Calculated properties

We ran DFT (r2SCAN) on Cu3In2Bi (space group Amm2) and found that its density of electronic states g(E) within roughly 0.2 eV on either side of the Fermi level is 0.333 states/eV per atom. When CoPt2Ni (space group P4/mmm) is calculated with WC, the density of electronic states g(E) within roughly 0.2 eV on either side of the Fermi level is 1.186 states/eV per atom, the mean Fermi velocity ⟨vF⟩ is 3.353 10⁵ m/s, the spin polarization near the Fermi level is -47.35 %, the maximum atom-resolved spin moment is 1.885 μB and the orbital moment of the most magnetic element is 0.083 μB. We ran BLYP on TiPt2CoGe2 (titanium platinum cobalt germanide) (space group P-6m2, hexagonal) (pressurized to 9 GPa) and found that its density of electronic states g(E) within roughly 0.2 eV on either side of the Fermi level is 0.899 states/eV per atom, its spin polarization near the Fermi level is -2.99 % and its maximum atom-resolved spin moment is 0.301 μB. When cubic SnNb3 (-3% isotropic strain within the (110) plane) is calculated with r2SCAN-L (remark: doubtful: the cells may differ in a second way, such as a distortion that only some of them made, so their differences needn't come from the stated change), the density of electronic states g(E) within roughly 0.2 eV on either side of the Fermi level is 1.160 states/eV per atom. We ran DFT-LDA on the Mn-Mo compound MnMo5 (space group Cmmm, orthorhombic) (remark: not the ground state) and found that its density of electronic states g(E) within roughly 0.2 eV on either side of the Fermi level is 1.018 states/eV per atom, its spin polarization near the Fermi level is 10.08 % and its maximum atom-resolved spin moment is 0.293 μB. When WVCN (space group P3m1, trigonal) (ε_[1-100] = -1.6%, uniaxial) is calculated with DFT (PBEsol), the density of electronic states g(E) within roughly 0.2 eV on either side of the Fermi level is 0.555 states/eV per atom, the strain energy is 3.365 meV atom⁻¹ and the longitudinal stress in uniaxial tension (+) or compression (−) is -7.199 GPa. We ran DFT (r2SCAN) on TaC2 (tantalum carbide) (space group P6/mmm, hexagonal) (constrained to the TaB2 lattice) and found that its density of electronic states g(E) within roughly 0.2 eV on either side of the Fermi level is 0.454 states/eV per atom and its mean Fermi velocity ⟨vF⟩ is 8.370 10⁵ m/s. We ran DFT (r2SCAN) on SrAuAl2Ge (space group I4mm) (at 1 GPa) and found that its density of electronic states g(E) within roughly 0.2 eV on either side of the Fermi level is 0.236 states/eV per atom.